First-principles data

formula & symmetry & system & method & remark & result \\
\hline
clean Ru(0001) surface & - & reaction RuO4 → RuO3* + O* at a full inhibitor layer of thiophene (bound by thiophene → C4H4S*; 2.5 per nm²), less one molecule per cell,, 1.57 nm² cell & r2SCAN+rVV10 & not checked against measurements; an unconfirmed saddle; other bonds change too & energy of the transition state with respect to the separated reactants -4.37 eV; change in transition-state energy due to the inhibitor (inhibited − uninhibited, most favorable site on each) 0.89 eV \\
silicon & - & substitutional O dopant (O$_{\mathrm{Si}}$), neutral, O relaxed off the site, like an interstitial beside a vacancy & r2SCAN meta-GGA & - & O–Si distance for the 2 nearest Si atoms among the neighbors of O and of its initial site 1.69 Å; O–Si stretching force constant for the 2 nearest Si atoms among the neighbors of O and of its initial site 16.0 eV/Å²; interatomic distance between O and the 3rd through 4th nearest of the silicon atoms neighboring it or its unrelaxed position 3.02 Å; O–Si stretching force constant for the 3rd to 4th nearest Si among the neighbors of O and of its initial site 0.2 eV/Å² \\
clean Pt(111) surface & - & MoF6 adsorbed, 1.07 nm² cell & r2SCAN+rVV10 & a structure isn't fully relaxed & shortest F–Pt distance between the molecule and the surface (F in the molecule, Pt in the surface) 2.62 Å; net Bader charge of the adsorbed molecule -0.39 e \\
coincidence interface of Si-terminated CoSi2(111) with β-Si3N4(0001) & - & matched at 4:1 surface cells, rotated by 0°, Si3N4 strained by -1.2% and -1.2% & GGA-PBEsol & the same calculation in r2SCAN missed its lab check; an idealized interface & adhesion energy 3.15 J/m^2 \\
CuAl2 & I4/mcm & Na on Al's site & PBEsol on r2SCAN geometries & not checked against measurements & defect formation energy of dissolved Na, chemical potentials fixed by bulk Na and bulk Al 1.20 eV \\
the gas-phase dissociative electron attachment e⁻ + NbO2Cl → NbO2⁻ + Cl & - & - & ωB97M-V//ωB97X-D3(BJ) & not checked against measurements; spin-contaminated & thermochemical threshold at 0 K 3.03 eV \\
cubic boron nitride & - & interstitial Li atom (Li$_{\mathrm{i}}$), in the growth that favours it most, with chemical potentials relative to the elements of -0.26 eV for Li & r2SCAN with HSE06 band edges & a lower state may be missing; not checked against measurements & formation energy at the VBM for charge state +1 1.83 eV; formation energy (E$_F$ = E$_g$/2) 4.73 eV \\
m-zirconium oxide & - & C–vacancy defect pair (C$_{\mathrm{O}}$–V$_{\mathrm{O}}$), in its lowest form at each charge & DD-r2SCAN & not checked against measurements & relaxation volume ΔV$_{rel}$ of the -2 charge state, Fermi energy at the valence band edge 8.9 Å³; relaxation volume at charge -2, Fermi level at the bottom of the conduction band 8.3 Å³; gradient of formation energy against tensile biaxial strain, (001) plane, charge -2, p-type limit (E$_F$ at VBM) -145 meV/%; linear coefficient of E$_f$(ε) for uniaxial stress in the [100] direction, ε > 0 in tension, charge state -2, ε$_F$ at the VBM -144 meV/% \\
InAs (F-43m) with Sc on 6.25% of the In sites (1.1×10²¹ cm⁻³) & - & periodic array of neutral dopants, at the undoped r2SCAN+rVV10 lattice, no spin-orbit coupling & TASK on r2SCAN geometries & not checked against measurements & doping-induced valence band edge shift (aligned at the host cores) -0.146 eV; unfolded weight at the valence band edge E$_v$ 90 %; Sc-projected weight of the valence-band edge 5.2 %; ΔE$_C$ on doping (host-core aligned) 0.236 eV; spectral weight retained by the conduction band edge 91 %; fraction of the conduction band edge state on scandium 1.0 % \\
Pd2N & Pnnm & - & rev-vdW-DF2 & has imaginary modes & average volume per atom 12.7 A^3/atom \\
EtSH adsorbed on amorphous InGaZnO4 with 6.9 OH per nm² & - & coverage 0.86 per nm², intact & rev-vdW-DF2//r2SCAN+rVV10 & not checked against measurements; one small patch, and a learned potential made the glass; the surface is metastable, as it has a lower form & E$_{ads}$ (negative for stable adsorption) -0.66 eV \\
bixbyite indium sesquioxide & - & interstitial Ru atom (Ru$_{\mathrm{i}}$) & r2SCAN with HSE06 band edges & a lower state may be missing; a further charge may be stable; the carriers may be the host's own; a charge may not be stable & max. stable charge state q 5 e \\
the reaction SiH3CH3* → SiH2CH3* + H* on Si-terminated tetragonal WSi2(112) & - & - & rev-vdW-DF2 & - & length of the breaking Si-H bond in the transition state 1.67 Å; TS imaginary mode frequency with a frozen slab (absolute value) 207 cm⁻¹; Bader charge on the adsorbate in the transition state (net) -0.21 e; ΔZPE‡ (forward) -0.08 eV \\
B20 cobalt monosilicide & P2$_1$3 & Zn atom occupying a Co lattice site (Zn$_{\mathrm{Co}}$) & r2SCAN meta-GGA & not checked against measurements & relaxation volume 5.5 Å³; biaxial strain coefficient of the formation energy, (001) plane, tensile strain positive -105 meV/%; formation energy change per unit tensile strain under [100] uniaxial stress -38 meV/% \\
polar orthorhombic (Pca21) HfO2 with Mg on 9.38% of the cation sites and compensating vacancies on 4.69% of the O sites & - & stress-free, one quasi-random Hf29Mg3O61 cell, single domain, axis 1 the long one and 3 along the polarization as counted from fluorite & HSE06 hybrid DFT & not checked against measurements; uncertain, as one strain is very soft & d31 1.0 pm/V; d32 -1.9 pm/V; d15 2.6 pm/V; d24 14.0 pm/V \\
gas-phase reaction WBr6 + H2 → WHBr5 + HBr & - & - & ωB97M-V & - & absolute value of the TS imaginary frequency 85 cm⁻¹; H-H distance of the breaking bond at the TS 0.927 Å; W-Br distance of the breaking bond at the TS 2.779 Å; forming Br-H bond length in the transition state 1.813 Å; forming W-H bond length in the transition state 1.809 Å \\
the gas-phase reaction CH3CH2CH2CH3 → CH3CHCHCH3 + H2 & - & - & RPBE//PBE0-D3(BJ) & not checked against measurements & enthalpy of reaction at 298 K 95.8 kJ/mol \\
molybdenum mononitride & Pnma & Si diffusion by exchange with a vacancy, on Mo's site, paired with a vacancy of Mo, axes b < c < a & HSE06 on r2SCAN geometries & not checked against measurements; the perfect host can distort, which makes this less sure; a structure wasn't relaxed in its final electronic state; a hybrid on so coarse a k-mesh is unreliable in a metal; activation energies built on it missed their lab check & migration energy along [010] 3.66 eV; peak energy of the highest impurity–vacancy exchange step, measured from the most strongly bound impurity–vacancy pair 3.66 eV \\
Mn + Tl system (two neutral atoms in free space) & - & lowest electronic state found, classical scattering by the repulsive part of the potential, Mn striking Tl at rest, by laboratory energy & scalar-relativistic r2SCAN & not checked against measurements & elastic stopping cross section at 127 eV 204 eV Å²; elastic stopping cross section at 381 eV 376 eV Å²; elastic stopping cross section at 1269 eV 692 eV Å²; elastic stopping cross section at 3806 eV 1140 eV Å² \\
amorphous Al$_2$O$_3$ surface with an OH density of 7.2 nm⁻² & - & reaction [C5H7O2]* + Hf(NMe2)4 → NMe2* + [C5H7O2]Hf(NMe2)3* (Hf(NMe2)4 = tetrakis(dimethylamido)hafnium) at a full inhibitor layer of acetylacetone (enol) (bound by Hacac + OH* → C5H7O2* + H2O; 3.6 per nm²), 1.11 nm² cell & r2SCAN+rVV10 & not checked against measurements; one patch of a glass that a learned potential made; the slab has a lower form & reaction energy with the products still adsorbed, referenced to the separated reactants 0.18 eV \\
reaction Rh(EtCp)(cod)* → Rh(cyclo[C(CHCH3)CHCHCHCH])(cod)* + H* on Rh(111) & - & cod: 1,5-cyclooctadiene & harmonic transition-state theory on rev-vdW-DF2 & this method missed its lab check on barriers & log10 k$_{fwd}$ (s⁻¹) at 200 °C 10.4; log10 k$_{fwd}$ (s⁻¹) at 300 °C 10.8; log10 k$_{fwd}$ (s⁻¹) at 400 °C 11.1; log10 of the reverse rate coefficient in s⁻¹ per surface site at 300 °C, for unit coverages of the reacting species -5.6; log10 of the reactive sticking coefficient at 300 °C 0.0 \\
amorphous In-Ga-Zn-O (In:Ga:Zn = 2:3:1) & - & Ga atom (bonded to 5 O at 1.88 to 2.08 Å), defect-free, quenched sample 1 & LAK on r2SCAN geometries & such values missed their lab check; a learned potential made the glass & ⁷¹Ga NMR quadrupolar coupling parameter C_Q 16.3 MHz \\
isolated Ar atom on free-standing pristine single-layer 1H-WS$_2$ & - & at the transition state for passing through & r2SCAN+rVV10 & - & out-of-plane distance from the sheet's midplane 0.00 Å; Ar Bader charge -0.17 e; closest Ar···W contact distance between guest and sheet 2.24 Å; pore dilation (average lateral displacement of the closest sheet atoms away from the guest species) 0.41 Å; largest sheet-atom displacement 0.41 Å; ΔE$_{def}$ of the membrane 5.60 eV \\
clean Si$_{0.75}$Ge$_{0.25}$(001)-(2×1) with a$_{in}$-plane = a_Si (ε = −1.0%) & - & reaction BH3(g) → BH2* + H* (dissociative adsorption; BH2 goes to the Ge atom and H to the Si atom) at the two atoms of one dimer (bare Si and bare Ge), 2.36 nm² cell & rev-vdW-DF2//r2SCAN+rVV10 & r2SCAN+rVV10 missed its lab check on barriers; one random arrangement of the alloy; other bonds change too & activation energy for the back reaction 0.16 eV \\
the gas-phase reaction PHCl2 → PCl2 + H & - & - & a collision-limit estimate on r2SCAN-D4//PBE0-D3(BJ) & not checked against measurements & upper bound on log10(k∞/s⁻¹) at 200 °C -15.2; upper bound on log10(k∞/s⁻¹) at 300 °C -9.7; upper bound on log10(k∞/s⁻¹) at 400 °C -5.7 \\
O vacancy near the interface of monoclinic HfO$_2$(001) on amorphous SiO$_2$ & - & 1.9 Å into the amorphous SiO2 from interface 2, at a site bonded to 2 Si & HSE06 hybrid DFT & one site in one model; a nearby site is lower; a lower state of another sort isn't counted; this method missed its lab check & thermodynamic transition level ε(+2/0) referenced to the valence band maximum of monoclinic HfO$_2$ 2.51 eV; energy of the monoclinic HfO$_2$ CBM above the (+2/0) defect transition level 3.17 eV; (+2/0) charge transition level above the VBM of amorphous SiO$_2$ 3.12 eV; E$_{CBM}$(a-SiO$_2$) − ε(+2/0) 4.35 eV \\
CH$_3$Cl adsorbed on δ-Ni$_2$Si(100) (b < a < c setting) with Ni termination & - & - & rev-vdW-DF2 & - & change in zero-point energy upon adsorption 0.03 eV; Bader charge on the adsorbate (net) 0.04 e; ΔWF on adsorption, 1.05 nm² per adsorbate -0.66 eV; highest harmonic vibrational frequency of the adsorbate 3086 cm⁻¹ \\
the gas-phase reaction SiHMe(OEt)2 + NH3 → SiMe(NH2)(OEt)2 + H2 & - & - & CCSD(T)//PBE0-D3(BJ) & not checked against measurements; the barrier from the reactants' complex may be much higher & apparent enthalpy barrier of the single step at 298 K, relative to infinitely separated reactants 155.1 kJ/mol \\
surface reaction CH$_2$CH_ads → CH$_2$_ads + CH_ads on Mo$_5$Si$_3$(110), Si termination & - & - & RPBE//rev-vdW-DF2 & - & activation barrier relative to the adsorbed reactant 0.97 eV \\
the aqueous cleavage of the Si-O bond of Si(OH)3-OAl(OH)2(H2O) (a cluster model of a silicate of Al) by water & - & 3 further explicit waters, in pure water, associative path & B3LYP-D4/C-PCM & this method missed its lab check; the metal has fewer neighbors than in many solids, so may react far more easily than its film; the metal may hold too few waters; forms with a further bridge, which can be much lower, were left out & rise in G at 25 °C evaluated between the same two points as the ωB97M-V barrier 100.7 kJ/mol \\
SrF2(111) & - & reaction Sr(Me2amd)* + F* + H(Me2amd)(g) → Sr(Me2amd)2* + HF(g) (Me2amd = N,N'-dimethylacetamidinate) at a top Sr atom (originally bonded to 7 F), 1.29 nm² cell & ωB97M-V//r2SCAN+rVV10 & not checked against measurements & energy change on ligand uptake 1.24 eV \\
wurtzite AlN with 8.33% Sc on the cation sublattice & - & (0001) film at +1% biaxial strain, one quasi-random Al44Sc4N48 cell & r2SCAN meta-GGA & the same calculation in r2SCAN+rVV10 missed its lab check & ε$_∞$ perpendicular to c 4.40; ε$_{zz}$^∞ (z ∥ c) 4.59 \\